DFT results

Compound  Space group  Theory  Remark  Magnetic moment [μB/atom]
Cu4Sc2S5  Cmc21  r²SCAN  -  0.0
CaRb2Cl4  I4/mmm  r2SCAN+rVV10  -  0.0
TiIrGe  Pnma  r²SCAN  -  0.0
TcZnMgO4  Imm2  r²SCAN  -  0.0
Ti2LiN3  Cmcm  GGA-PBE  -  0.0
AuPS4  P-1  GGA-PBE  -  0.0
Al4NiCo2  P4/mmm  r²SCAN  the magnetic order is undecided  0.0
Eu3BrCl5  P3m1  r2SCAN+rVV10  -  2.3
AlMgLiF6  P2  r²SCAN  -  0.0
FeMnBa2O5  Pma2  r²SCAN  -  0.0
Ag3Mg2  C2/m  r²SCAN  -  0.0
Zn5V4  I4/mmm  r²SCAN  -  0.0
CuGd2Si  Fm-3m  GGA-PBE  -  3.7
SnMg2P2Te  P1  r2SCANh  -  0.0
BePt2Sc  P4/mmm  r²SCAN  -  0.0
KHSO4  P2_1  r²SCAN  -  0.0